DFT results

GGA-PBEsol gives HgPb₂I₂Cl₂ [Cm] a mean high-frequency relative permittivity of 5.859 and a directionally averaged long-wavelength refractive index of 2.421.